DFT results

When the (110) facet of B2 RuTi (4.4 Å film) is calculated with DFT (PBEsol), the work function is 4.5 eV. In the lab, K (Im-3m) shows a = 5.344 Å and a density of 870 kg/m³ (bcc, 293 K). We ran DFT (PBE) on K in Im-3m and found that its lattice constant a is 5.279 Å, its density is 0.883 g/cm³, its mean distance to the nearest neighbour is 4.571 Å and its shortest distance between two atoms is 4.571 Å. We ran DFT (PBE) on a neutral Y vacancy in YAl2 in Fd-3m (24-atom cell) (remark: doubtful) and found that its density of states within about 0.4 eV of the Fermi level is 0.462 states/eV per atom. In the lab, WSi2 (I4/mmm) shows a formation enthalpy of -22 kcal/mol (C11 tetragonal). We ran DFT (PBEsol) on C11b tungsten disilicide and found that its formation energy is -0.4 eV/atom. When the (001) facet of GeTi₂O₆ in C2 (5.9 Å film) is calculated with DFT (PBE), the ionization energy is 6.9 eV. When N substituting for O in cubic perovskite strontium zirconium oxide (16.7% N) is calculated with DFT (PBE), the lattice constant a is 4.202 Å, the mean distance from the doped site to its 2 nearest neighbours is 2.155 Å and the change in volume per atom is 2.131 %. We ran DFT-LDA on ordered Mg₀.₂₅Zn₀.₇₅Cl₂ in P1 and found that its volume is 23 Å³/atom. We ran DFT (PBEsol) on the (112̄0) facet of titanium monophosphide in P6₃/mmc (5.2 Å film) and found that its density of states within about 0.2 eV of the Fermi level is 0.593 states/eV per atom. As measured, SrTiO3 (I4/mcm) has a = 5.51, c = 7.798 Å (tetragonal, below 105 K). As measured, SrTiO3 (Pm-3m) has a density of 5.122 g/cm³ (293 K). When tetragonal strontium titanium oxide is calculated with DFT (PBE), the lattice constant a is 5.557 Å, the lattice constant c is 7.897 Å, the density is 4.997 g/cm³, the mean distance to the nearest neighbour is 2.111 Å and the shortest distance between two atoms is 1.973 Å. We ran DFT (r2SCAN) on N substituting for O (site 1 of 2) in Na2TaNbO6 in R3 (1 in 18) and found that its net spin moment of the cell is 1 μB and its largest spin moment on one atom is 0.606 μB. When Li₄Ag₄S₃O in Imm2 is calculated with DFT (PBEsol) (remark: doubtful: it includes the strain energy of another functional's geometry), the formation energy is -0.7 eV/atom. When the (112̄0) facet of Sr₂CaF₆ in P3̄m1 (5.9 Å film) is calculated with DFT-LDA, the electron affinity is 1.2 eV.